Relaxed structures from a DFT study of an O vacancy near the interface of amorphous SiO2 on β-Ga2O3(010)

They can include metastable forms and reference structures, such as a clean host or a free molecule. Learned potentials proposed many of the starting structures, and made any amorphous part.

A periodic cell (Ga64O175Si40, charge +2), relaxed in r2SCAN:
279
Lattice="12.2476 0 0 -2.7362 11.2917 0 0 0 24.9266" pbc="T T T"
O 1.226 3.093 0.154
O 8.748 5.115 0.356
O 9.941 2.722 0.454
Ga 6.735 5.104 0.536
Ga 9.777 6.716 0.478
O 7.656 10.495 0.536
Ga 0.221 4.537 0.594
Ga 4.116 0.908 0.676
O 6.109 1.342 0.819
O 5.26 4.176 0.779
O 4.598 7.031 0.799
O 8.399 8.054 0.771
O 3.961 9.605 0.786
O 1.114 6.107 0.892
O 2.221 0.662 1.012
O 0.558 8.813 1.017
Ga 5.554 10.362 0.98
Ga -2.148 11.198 0.984
Ga 2.878 6.406 1.217
O -1.507 6.816 2.055
O -0.73 4.133 2.183
Ga 0.404 7.448 2.217
Ga 2.877 9.537 2.214
O -2.23 9.781 2.184
O -0.008 1.174 2.294
Ga 4.454 3.834 2.302
O 6.936 5.908 2.288
O 1.779 10.963 2.349
Ga 7.084 1.539 2.397
Ga 1.864 1.791 2.44
O 3.77 2.131 2.373
O 7.826 3.231 2.381
Ga 9.744 3.399 2.384
Ga 5.659 7.215 2.404
O 6.326 8.943 2.358
O 8.355 0.199 2.493
O 3.144 5.127 2.509
O 2.432 7.704 2.521
Ga 8.266 9.084 2.469
Ga 0.265 4.313 3.747
Ga 7.232 4.585 3.746
Ga 9.868 6.57 3.697
Ga -1.082 9.949 3.693
Ga 11.233 0.891 3.776
O 10.011 2.256 3.832
O 1.519 2.981 3.844
O 9.24 4.82 3.752
O 8.588 7.886 3.847
O 0.04 8.518 3.788
O 3.948 9.648 3.829
O 2.264 0.416 3.89
Ga 4.283 0.691 3.869
O 6.1 1.32 3.918
O 5.409 4.006 3.894
O 0.855 6.064 3.854
O 4.718 6.933 3.931
Ga 5.77 10.223 3.922
O 7.82 10.438 3.869
Ga 2.862 6.331 4.001
Ga 1.769 1.722 5.337
Ga 9.709 3.443 5.337
O -0.71 4.051 5.296
O 7.018 5.719 5.346
O -1.466 6.736 5.296
Ga 0.356 7.37 5.336
Ga 2.967 9.397 5.347
O -2.059 9.717 5.288
O 8.336 0.08 5.445
O -0.057 1.1 5.351
Ga 7.121 1.452 5.423
O 3.753 1.988 5.394
O 7.743 3.2 5.361
Ga 4.383 3.754 5.412
Ga 5.771 7.061 5.432
O 2.347 7.628 5.43
O 6.338 8.849 5.382
Ga 8.351 9.106 5.359
O 1.713 10.738 5.394
O 3.127 5.104 5.456
O 9.95 2.195 6.819
O 1.535 2.888 6.843
Ga 0.313 4.249 6.8
Ga 7.208 4.495 6.834
O 9.216 4.722 6.829
Ga 9.766 6.498 6.812
O 8.564 7.885 6.826
Ga -1.066 9.883 6.831
O 2.272 0.368 6.91
Ga 4.245 0.617 6.9
Ga 11.191 0.86 6.865
O 6.065 1.199 6.917
O 0.883 6.004 6.911
O 0.115 8.491 6.902
O 3.947 9.566 6.916
Ga 5.803 10.13 6.888
O 7.835 10.398 6.888
O 5.359 3.922 6.979
Ga 2.894 6.275 6.962
O 4.76 6.857 6.959
Ga 1.762 1.688 8.295
O 7.72 3.084 8.345
Ga 9.728 3.341 8.292
O -0.684 3.948 8.32
Ga 8.34 9.075 8.31
O 8.319 0.05 8.412
O -0.043 1.005 8.414
Ga 7.041 1.361 8.449
O 7.071 5.676 8.381
O -1.501 6.629 8.381
Ga 0.331 7.254 8.407
O 2.32 7.592 8.438
O 6.331 8.819 8.408
Ga 2.928 9.359 8.438
O -2.067 9.642 8.376
O 3.735 1.984 8.493
O 3.108 5.078 8.483
Ga 5.804 7.013 8.483
O 1.693 10.727 8.487
Ga 4.407 3.774 8.588
O 9.299 4.584 9.732
Ga 0.28 4.17 9.836
Ga 7.31 4.366 9.831
O 8.54 7.816 9.759
Ga 5.777 10.127 9.832
O 10.07 2.132 9.882
O 1.433 2.755 9.851
Ga 9.723 6.403 9.883
Ga -1.092 9.706 9.93
O 7.811 10.368 9.907
O 2.244 0.186 10.005
Ga 4.193 0.67 9.962
Ga 11.236 0.768 9.961
O 6.017 1.204 9.989
O 0.866 5.892 9.981
Ga 2.859 6.319 9.953
O 4.747 6.91 9.974
O -0.1 8.209 10.025
O 3.92 9.632 9.967
O 5.462 4.117 10.093
Ga 9.682 3.343 11.246
Ga 8.11 8.823 11.249
Ga 1.762 1.608 11.282
O 7.813 3.16 11.265
Ga 5.275 5.772 11.32
O 7.19 5.778 11.32
O 2.375 7.562 11.337
O 3.607 1.84 11.439
O 3.455 5.121 11.412
O 9.906 9.606 11.402
O 8.21 0.143 11.488
Ga 7.015 1.553 11.503
O -0.644 3.821 11.468
O 6.266 9.13 11.482
Ga 0.577 7.169 11.635
Ga 3.055 9.221 11.566
O 0.027 0.85 11.707
O 9.801 6.071 11.712
O 1.593 10.37 11.805
Ga 3.476 3.507 12.108
Si 8.343 6.297 12.403
Si 5.552 10.166 12.55
Si -2.225 10.754 12.529
O 1.661 3.176 12.583
O -0.085 8.487 12.723
Si 0.345 4.173 12.764
O 0.599 5.716 12.832
O 8.148 7.828 12.789
O 9.687 2.452 12.932
O -0.69 11.063 12.919
O 5.954 1.422 12.95
O 4.14 9.584 12.974
Si 0.551 9.919 12.995
O 5.165 6.25 13.132
O 4.714 3.703 13.68
O 8.288 5.342 13.738
O 9.088 10.445 13.778
O 6.463 10.603 13.805
Si 10.77 2.34 14.023
O -0.381 3.469 14.106
Si 5.747 2.396 14.153
Si 4.649 5.317 14.279
O 1.12 9.919 14.512
O 7.158 3.099 14.579
Si 7.787 10.788 14.672
Si 7.524 4.607 14.894
O 10.748 1.115 15.016
O 3.205 5.426 14.955
O 5.079 1.738 15.428
O 5.975 5.317 15.379
O 1.435 7.426 15.612
Si 1.325 9.053 15.862
O 7.716 9.921 15.999
Si 2.452 6.277 16.158
O 8.072 4.935 16.381
O 7.146 7.402 16.508
O 2.734 9.496 16.517
O 5.243 9.212 16.632
Si 6.828 5.896 16.845
O 3.747 7.045 16.791
Si 6.795 8.942 16.895
O 3.098 1.554 17.024
Si 4.642 1.992 16.956
O 0.198 9.416 16.964
O 1.714 5.224 17.163
Si 3.873 8.62 17.232
O 4.813 3.576 17.337
O 5.565 1.154 17.98
O 6.16 5.554 18.233
O 0.799 1.903 18.281
O 10.509 2.163 18.349
Si 2.322 1.418 18.44
O 7.954 2.039 18.504
O 7.037 9.073 18.453
O 8.78 10.997 18.471
Si 0.019 9.679 18.561
O -0.509 5.387 18.743
Si 1.105 5.477 18.685
Si 5.264 4.279 18.751
O 3.739 8.609 18.842
Si 11.722 1.257 18.912
O 1.605 6.988 18.928
O -0.441 11.18 18.889
O -1.138 8.673 19.035
Si 6.517 1.7 19.185
Si 9.251 2.699 19.218
O 9.388 4.307 19.313
O 1.366 9.475 19.435
Si 7.892 10.015 19.428
O 3.099 2.356 19.492
O 6.035 3.191 19.647
Si 2.364 8.22 19.637
O 4.071 4.81 19.671
O 1.597 4.468 19.86
Si 10.562 5.288 19.867
O 9.835 6.7 20.087
Si 2.982 3.756 20.314
Si 10.18 8.255 20.272
O 8.799 9.056 20.315
O 6.471 0.665 20.402
O 6.928 10.87 20.389
O 11.657 1.236 20.543
O 9.25 2.146 20.736
Si 10.176 0.902 21.212
O 2.622 7.795 21.151
O -1.014 4.867 21.29
O -1.356 8.606 21.674
Si 5.752 0.355 21.838
O 4.248 0.935 21.805
O 3.249 3.406 21.86
O 3.21 10.078 22.152
Si 2.844 8.56 22.56
O 10.085 0.659 22.75
Si 3.454 2.005 22.764
O -0.209 2.903 22.834
Si 11.118 4.226 22.76
O 9.54 3.827 22.947
O 6.558 1.19 22.955
O 1.929 1.452 22.964
O 4.079 7.725 23.248
Si -1.871 8.717 23.193
O 8.824 9.297 23.346
O 1.506 8.424 23.458
O 10.335 7.257 23.821
Si 0.781 2.114 23.851
O -0.879 9.706 24.002
O -0.844 5.02 24.142
O 6.39 6.275 24.058
O 4.099 2.211 24.197
Si 5.298 7.428 24.238
O 6.221 8.819 24.306
Si 7.021 1.557 24.414
O 7.503 3.132 24.383
Si 9.01 3.719 24.445
O 1.539 10.79 24.442
O -0.137 0.882 24.492
Ga 10.212 0.951 24.501
Si 0.707 9.446 24.485
Si 7.811 9.097 24.566
O 8.343 0.634 24.776

A periodic cell (Ga64O175Si40), relaxed in r2SCAN:
279
Lattice="12.2476 0 0 -2.7362 11.2917 0 0 0 24.9266" pbc="T T T"
O 1.225 3.103 0.13
O 9.942 2.72 0.439
O 8.754 5.121 0.367
Ga 9.778 6.728 0.489
O 7.656 10.505 0.53
Ga 0.22 4.538 0.593
Ga 6.733 5.1 0.558
Ga 4.109 0.918 0.675
O 6.11 1.345 0.822
O 5.249 4.182 0.79
O 4.598 7.041 0.811
O 8.402 8.064 0.78
O 3.968 9.62 0.793
O 1.115 6.107 0.893
O 2.211 0.672 1.009
O 0.536 8.793 0.995
Ga 5.563 10.376 0.988
Ga -2.162 11.213 0.997
Ga 2.876 6.416 1.227
O -1.512 6.822 2.065
O -0.732 4.137 2.178
Ga 0.402 7.455 2.231
Ga 2.885 9.553 2.223
O -2.236 9.794 2.196
O -0.016 1.189 2.294
Ga 4.446 3.841 2.318
O 6.93 5.91 2.301
Ga 7.082 1.548 2.406
O 3.767 2.135 2.363
O 7.819 3.242 2.374
Ga 9.738 3.414 2.387
Ga 5.659 7.222 2.422
O 6.325 8.951 2.357
O 1.771 10.968 2.358
O 8.353 0.207 2.5
Ga 1.866 1.786 2.455
O 3.143 5.141 2.519
O 2.427 7.721 2.518
Ga 8.262 9.094 2.487
Ga 0.264 4.319 3.749
O 9.234 4.831 3.745
Ga 9.861 6.581 3.71
Ga -1.094 9.953 3.72
Ga 11.223 0.905 3.778
O 10.002 2.269 3.828
O 1.517 2.987 3.842
Ga 7.225 4.583 3.775
O 0.847 6.075 3.843
O 0.03 8.523 3.797
O 3.943 9.657 3.834
O 2.256 0.42 3.89
Ga 4.283 0.693 3.889
O 6.099 1.325 3.924
O 5.397 4.011 3.906
O 4.713 6.944 3.943
O 8.584 7.899 3.86
Ga 5.764 10.232 3.941
O 7.812 10.452 3.871
Ga 2.856 6.344 4.018
O -0.064 1.109 5.344
O 7.732 3.211 5.345
Ga 9.704 3.457 5.348
O -0.712 4.06 5.291
O -1.477 6.746 5.304
O -2.069 9.726 5.311
Ga 7.111 1.464 5.442
Ga 1.767 1.723 5.352
O 3.746 1.996 5.384
Ga 4.372 3.762 5.434
O 7.006 5.724 5.356
Ga 0.348 7.372 5.363
O 2.334 7.64 5.422
O 6.327 8.857 5.379
Ga 8.338 9.121 5.389
Ga 2.956 9.406 5.356
O 1.709 10.752 5.404
O 8.321 0.086 5.455
O 3.121 5.118 5.463
Ga 5.762 7.068 5.457
O 9.94 2.206 6.804
O 1.533 2.897 6.836
Ga 0.308 4.256 6.808
O 9.205 4.734 6.815
Ga 9.747 6.512 6.824
O 8.551 7.904 6.843
O 2.266 0.373 6.902
Ga 4.238 0.618 6.941
Ga 11.179 0.871 6.861
O 6.053 1.21 6.927
Ga 7.197 4.5 6.865
O 0.873 6.014 6.896
O 0.103 8.498 6.917
O 3.931 9.566 6.917
Ga -1.082 9.889 6.871
Ga 5.782 10.137 6.917
O 7.815 10.41 6.886
O 5.347 3.929 6.992
Ga 2.888 6.276 6.993
O 4.753 6.861 6.976
Ga 1.761 1.7 8.307
O 7.709 3.093 8.321
Ga 9.718 3.34 8.306
O -0.699 3.958 8.309
O 8.275 0.049 8.422
O -0.037 1.006 8.385
O 7.083 5.697 8.384
O -1.517 6.643 8.378
Ga 0.321 7.257 8.442
O 2.312 7.589 8.438
O 6.298 8.823 8.405
Ga 8.309 9.091 8.355
Ga 2.916 9.355 8.45
O -2.087 9.647 8.405
Ga 7.014 1.377 8.48
O 3.728 1.981 8.494
O 3.105 5.076 8.486
Ga 5.793 7.01 8.519
O 1.685 10.725 8.5
Ga 4.403 3.77 8.625
O 9.303 4.572 9.746
O 10.049 2.09 9.802
O 1.415 2.791 9.824
O 8.502 7.819 9.774
Ga 11.239 0.748 9.934
Ga 0.234 4.186 9.854
Ga 7.343 4.379 9.866
O 0.844 5.904 9.946
Ga 9.699 6.402 9.878
Ga 5.768 10.142 9.867
O 7.784 10.365 9.875
O 2.229 0.196 9.995
Ga 4.161 0.652 10.031
O 5.978 1.198 10.003
Ga 2.851 6.285 9.996
O 4.747 6.88 10.009
O -0.125 8.225 10.041
O 3.909 9.601 9.973
Ga -1.133 9.714 9.983
O 5.496 4.125 10.078
O 7.82 3.102 11.219
Ga 1.723 1.668 11.274
Ga 9.691 3.178 11.274
O 2.328 7.547 11.341
Ga 8.099 8.748 11.33
O -0.697 3.81 11.436
O 3.447 5.051 11.371
Ga 5.285 5.723 11.36
O 7.233 5.736 11.357
O 8.14 0.107 11.47
Ga 6.973 1.544 11.534
O 3.554 1.888 11.455
O 6.278 9.143 11.519
O 9.848 9.612 11.453
O 0.033 0.854 11.586
Ga 3.016 9.204 11.564
O 9.863 6.201 11.68
Ga 0.525 7.144 11.662
O 1.555 10.39 11.778
Ga 3.383 3.523 12.259
Si 8.417 6.235 12.454
Si -2.301 10.826 12.533
O 1.561 3.154 12.627
Si 5.515 10.164 12.577
O -0.09 8.5 12.728
O 9.78 2.224 12.827
Si 0.2 4.128 12.819
O 0.538 5.672 12.796
O 8.125 7.756 12.859
O -0.745 11.068 12.919
O 5.894 1.471 12.953
O 4.099 9.558 12.965
Si 0.51 9.948 12.988
O 5.118 6.243 13.12
O 4.663 3.719 13.718
O 8.509 5.218 13.7
O 6.352 10.644 13.845
O 8.968 10.645 13.758
O -0.595 3.535 14.107
Si 5.77 2.471 14.164
Si 10.266 2.661 14.298
Si 4.649 5.355 14.337
O 1.109 9.958 14.498
O 7.156 3.147 14.551
Si 7.675 10.972 14.702
O 3.1 5.462 14.841
Si 8.463 4.072 14.851
O 10.487 1.247 15.127
O 5.11 1.742 15.419
O 5.702 5.415 15.534
O 1.375 7.453 15.576
Si 1.342 9.076 15.836
O 7.691 9.938 15.933
Si 2.383 6.264 16.075
O 8.152 4.822 16.27
O 7.305 7.32 16.414
O 2.777 9.476 16.467
Si 6.874 5.777 16.594
O 5.287 9.035 16.551
O 3.642 6.994 16.792
Si 6.866 8.831 16.775
Si 4.683 1.97 16.944
O 3.15 1.48 17.04
O 0.245 9.461 16.969
O 1.645 5.227 17.107
Si 3.895 8.551 17.173
O 4.794 3.536 17.355
O 5.626 1.133 17.962
O 6.323 5.485 18.101
O 0.863 1.891 18.32
O 7.083 9.036 18.348
O 10.583 2.177 18.393
O 8.819 10.99 18.422
Si 2.385 1.396 18.46
O 8.031 1.973 18.524
Si 0.065 9.68 18.566
Si 5.378 4.303 18.677
Si 1.129 5.463 18.651
O -0.481 5.353 18.762
O 3.771 8.585 18.795
Si 11.779 1.229 18.914
O 1.614 6.973 18.936
O -0.405 11.167 18.948
O -1.081 8.653 19.032
Si 6.564 1.694 19.164
Si 9.301 2.67 19.241
Si 7.907 9.982 19.328
O 9.408 4.278 19.358
O 1.415 9.466 19.434
O 3.177 2.342 19.494
O 6.115 3.194 19.603
O 4.188 4.817 19.642
Si 2.41 8.203 19.603
O 1.689 4.464 19.808
Si 10.583 5.271 19.869
O 9.863 6.687 20.082
Si 10.197 8.245 20.24
O 8.818 9.046 20.249
Si 3.086 3.772 20.264
O 6.947 10.831 20.314
O 6.487 0.675 20.403
O 11.705 1.149 20.55
O 9.314 2.106 20.761
O 2.679 7.808 21.131
Si 10.211 0.823 21.186
O -0.99 4.869 21.302
O -1.37 8.598 21.661
Si 5.768 0.365 21.83
O 4.257 0.927 21.811
O 3.313 3.424 21.83
O 3.236 10.091 22.168
Si 2.865 8.568 22.544
O 10.097 0.544 22.726
Si 3.471 2.027 22.742
O -0.251 2.874 22.838
Si 11.108 4.22 22.758
O 1.935 1.492 22.934
O 9.524 3.843 22.945
O 6.561 1.209 22.955
Si -1.867 8.713 23.181
O 4.086 7.728 23.258
O 8.828 9.287 23.349
O 1.52 8.434 23.437
Si 0.78 2.116 23.837
O 10.346 7.261 23.832
O -0.867 9.71 23.97
O -0.844 5.012 24.139
O 6.391 6.272 24.078
O 4.1 2.214 24.188
Si 5.302 7.429 24.25
O 6.226 8.818 24.309
Si 7.02 1.566 24.417
O 7.498 3.145 24.395
Si 9.009 3.727 24.448
O -0.13 0.878 24.482
Ga 10.215 0.948 24.458
Si 0.709 9.443 24.473
O 1.54 10.787 24.459
Si 7.815 9.102 24.57
O 8.347 0.645 24.769

A periodic cell (Ga64O175Si40, charge +1, net moment 1 μB), relaxed in r2SCAN:
279
Lattice="12.2476 0 0 -2.7362 11.2917 0 0 0 24.9266" pbc="T T T"
O 1.225 3.095 0.139
O 9.941 2.717 0.443
O 8.752 5.115 0.365
Ga 9.776 6.721 0.483
O 7.654 10.497 0.531
Ga 0.22 4.534 0.593
Ga 6.733 5.097 0.553
Ga 4.111 0.912 0.671
O 6.109 1.34 0.819
O 5.254 4.173 0.794
O 4.596 7.033 0.809
O 8.399 8.058 0.777
O 3.965 9.612 0.791
O 1.114 6.103 0.897
O 2.216 0.667 1.011
O 0.555 8.799 1.002
Ga 5.559 10.37 0.983
Ga -2.154 11.204 0.99
Ga 2.876 6.41 1.226
O -1.511 6.821 2.059
O -0.734 4.135 2.181
Ga 0.402 7.452 2.225
Ga 2.878 9.545 2.217
O -2.235 9.788 2.192
O -0.013 1.181 2.292
Ga 4.448 3.837 2.318
O 6.931 5.908 2.299
Ga 7.081 1.544 2.401
Ga 1.863 1.789 2.448
O 3.766 2.133 2.371
O 7.82 3.237 2.379
Ga 9.738 3.406 2.382
Ga 5.658 7.218 2.418
O 6.323 8.947 2.36
O 1.772 10.966 2.353
O 8.352 0.203 2.496
O 3.143 5.135 2.521
O 2.429 7.712 2.523
Ga 8.261 9.09 2.478
Ga 0.261 4.318 3.749
Ga 9.86 6.578 3.7
Ga -1.092 9.953 3.711
Ga 11.226 0.9 3.774
O 10.004 2.265 3.828
O 1.514 2.986 3.843
Ga 7.225 4.585 3.765
O 9.234 4.827 3.75
O 0.033 8.524 3.793
O 3.941 9.655 3.833
O 2.257 0.42 3.892
Ga 4.279 0.694 3.877
O 6.095 1.325 3.92
O 5.399 4.011 3.909
O 0.849 6.072 3.852
O 4.714 6.941 3.943
O 8.583 7.895 3.855
Ga 5.763 10.229 3.932
O 7.813 10.447 3.872
Ga 2.857 6.34 4.015
O -0.064 1.108 5.345
Ga 1.764 1.727 5.345
Ga 9.702 3.454 5.339
O -0.715 4.06 5.295
O -1.475 6.745 5.295
O -2.068 9.725 5.304
Ga 7.11 1.461 5.432
O 3.745 1.995 5.394
O 7.732 3.209 5.354
Ga 4.374 3.761 5.433
O 7.008 5.725 5.357
Ga 0.35 7.376 5.35
O 2.337 7.637 5.43
O 6.327 8.857 5.384
Ga 8.339 9.118 5.374
Ga 2.956 9.405 5.352
O 1.707 10.749 5.4
O 8.322 0.085 5.451
O 3.122 5.116 5.468
Ga 5.762 7.068 5.452
O 9.94 2.204 6.808
O 1.529 2.899 6.839
Ga 0.304 4.26 6.807
O 9.206 4.732 6.823
Ga 9.748 6.511 6.806
O 8.55 7.9 6.835
O 2.264 0.376 6.909
Ga 4.235 0.62 6.922
Ga 11.18 0.869 6.858
O 6.052 1.211 6.921
Ga 7.196 4.502 6.854
O 0.875 6.015 6.908
O 0.106 8.501 6.911
O 3.931 9.57 6.919
Ga -1.08 9.891 6.858
Ga 5.784 10.137 6.905
O 7.817 10.409 6.89
O 5.347 3.93 6.998
Ga 2.888 6.28 6.986
O 4.754 6.863 6.977
Ga 1.756 1.705 8.301
O 7.711 3.094 8.335
Ga 9.717 3.345 8.293
O -0.7 3.959 8.317
Ga 8.314 9.09 8.335
O 8.286 0.053 8.421
O -0.043 1.01 8.393
O 7.079 5.694 8.389
O -1.511 6.643 8.362
Ga 0.324 7.263 8.425
O 2.312 7.594 8.447
O 6.304 8.826 8.412
Ga 2.915 9.363 8.447
O -2.085 9.65 8.398
Ga 7.019 1.375 8.464
O 3.722 1.99 8.504
O 3.102 5.085 8.495
Ga 5.792 7.014 8.514
O 1.683 10.732 8.497
Ga 4.4 3.778 8.622
O 9.302 4.581 9.747
O 10.053 2.104 9.831
O 1.408 2.783 9.84
Ga 7.325 4.38 9.849
O 8.508 7.824 9.767
Ga 11.238 0.755 9.939
Ga 0.241 4.186 9.854
Ga 9.71 6.416 9.856
Ga 5.766 10.139 9.854
O 7.789 10.367 9.892
O 2.228 0.198 10.006
Ga 4.163 0.666 10.005
O 5.982 1.207 9.993
O 0.841 5.904 9.97
Ga 2.852 6.302 9.99
O 4.751 6.892 10.012
O -0.127 8.221 10.033
O 3.908 9.616 9.975
Ga -1.124 9.716 9.967
O 5.483 4.131 10.094
O 7.811 3.127 11.235
Ga 9.677 3.254 11.238
Ga 1.731 1.651 11.277
O 2.335 7.557 11.346
Ga 8.098 8.788 11.297
O 3.442 5.079 11.395
Ga 5.281 5.738 11.361
O 7.236 5.746 11.362
O 9.862 9.617 11.443
O 8.164 0.131 11.477
Ga 6.976 1.55 11.513
O 3.561 1.884 11.46
O -0.696 3.811 11.462
O 6.272 9.146 11.518
O 0.022 0.862 11.624
Ga 0.53 7.162 11.649
Ga 3.019 9.215 11.567
O 9.874 6.194 11.664
O 1.56 10.391 11.787
Ga 3.401 3.525 12.231
Si 8.425 6.276 12.41
Si -2.281 10.814 12.533
O 1.575 3.169 12.632
Si 5.518 10.176 12.569
O -0.1 8.506 12.723
Si 0.24 4.157 12.806
O 0.532 5.7 12.818
O 8.145 7.786 12.836
O 5.911 1.455 12.949
O 9.682 2.351 12.883
O -0.734 11.076 12.924
O 4.104 9.58 12.969
Si 0.518 9.946 12.992
O 5.147 6.231 13.137
O 4.682 3.708 13.716
O 8.548 5.253 13.688
O 8.998 10.616 13.772
O 6.377 10.656 13.835
O -0.542 3.537 14.134
Si 5.755 2.446 14.155
Si 10.438 2.557 14.244
Si 4.65 5.343 14.342
O 7.188 3.108 14.522
O 1.11 9.95 14.502
Si 7.699 10.903 14.702
Si 8.303 4.193 14.831
O 3.111 5.447 14.853
O 10.549 1.211 15.118
O 5.142 1.744 15.437
O 5.733 5.372 15.527
O 1.385 7.444 15.578
Si 1.337 9.067 15.842
O 7.695 9.912 15.95
Si 2.391 6.261 16.086
O 8.138 4.839 16.287
O 7.274 7.317 16.438
O 2.77 9.473 16.473
Si 6.832 5.79 16.643
O 5.28 9.056 16.567
O 3.663 6.995 16.782
Si 6.848 8.832 16.813
O 3.149 1.482 17.03
Si 4.684 1.964 16.961
O 0.235 9.448 16.967
O 1.652 5.221 17.111
Si 3.887 8.555 17.185
O 4.803 3.532 17.364
O 5.62 1.124 17.976
O 6.304 5.476 18.136
O 0.848 1.882 18.289
Si 2.371 1.393 18.447
O 10.567 2.173 18.372
O 7.075 9.03 18.377
O 8.8 10.988 18.42
O 8.015 1.99 18.518
Si 0.057 9.674 18.567
Si 5.357 4.284 18.709
Si 1.121 5.464 18.655
O -0.491 5.361 18.754
O 3.765 8.579 18.802
Si 11.766 1.23 18.903
O 1.614 6.973 18.925
O -0.416 11.164 18.933
O -1.089 8.65 19.033
Si 6.56 1.685 19.179
Si 9.294 2.675 19.236
O 9.405 4.284 19.34
O 1.408 9.465 19.431
Si 7.905 9.986 19.351
O 3.154 2.343 19.483
O 6.098 3.18 19.628
Si 2.4 8.2 19.61
O 4.163 4.81 19.653
O 1.667 4.461 19.813
Si 10.578 5.274 19.87
O 9.856 6.688 20.086
Si 3.058 3.763 20.273
Si 10.198 8.245 20.251
O 8.822 9.053 20.263
O 6.943 10.838 20.327
O 6.496 0.659 20.408
O 11.698 1.165 20.537
O 9.308 2.115 20.753
O 2.664 7.796 21.134
Si 10.209 0.838 21.189
O -0.995 4.861 21.297
O -1.363 8.6 21.667
Si 5.766 0.354 21.834
O 4.259 0.925 21.805
O 3.292 3.411 21.833
O 3.228 10.079 22.163
Si 2.857 8.557 22.547
O 10.101 0.568 22.728
Si 3.468 2.015 22.745
O -0.237 2.876 22.835
Si 11.113 4.216 22.758
O 1.936 1.474 22.944
O 9.53 3.832 22.945
O 6.561 1.198 22.955
Si -1.869 8.709 23.185
O 4.081 7.718 23.257
O 8.825 9.285 23.347
O 1.512 8.426 23.439
Si 0.782 2.111 23.841
O 10.341 7.253 23.826
O -0.874 9.702 23.987
O -0.842 5.01 24.138
O 6.39 6.268 24.074
O 4.102 2.21 24.187
Si 5.299 7.423 24.247
O 6.222 8.813 24.308
Si 7.021 1.561 24.415
O 7.499 3.138 24.391
Si 9.01 3.721 24.446
O 1.539 10.786 24.448
O -0.131 0.874 24.484
Ga 10.215 0.943 24.467
Si 0.71 9.44 24.474
Si 7.811 9.096 24.567
O 8.347 0.64 24.769
